First-principles data

| Formula | Space group | Case | Method | Result |
|---|---|---|---|---|
| Cu4ZnTa3O12 | R3 | - | r2SCAN+U | maximum local magnetic moment 0.69 Bohr magnetons; μ0M 0.00 T; energy by which FM order is favored over the best competing order -7 meV per magnetic atom |
| W2Si3O12 | P1 | - | r2SCAN | net spin moment 0.0 μB/atom |
| Zr2BeAl3 | P63/mmc | - | r2SCAN with the coupling to phonons | γ (r2SCAN) 7.58 mJ/(mol K²) |
| Mg2Be4CO4 | I4/mmm | temperature: 300 | Boltzmann equation in r2SCAN | κl,avg at room temperature (r²SCAN) 28.2 W/(m·K); lowest directional κL at room temperature (r2SCAN, phonon BTE) 11.92 W/(m·K); max-to-min anisotropy ratio of the phonon thermal conductivity at room temperature from r²SCAN BTE calculations 3.04; mean relative spectral width of the phonon modes at room temperature from Boltzmann transport theory at the r²SCAN level 1.26 %; proportion of κL due to wave-like phonon tunnelling at room temperature (Boltzmann equation, r2SCAN) 2.76 % |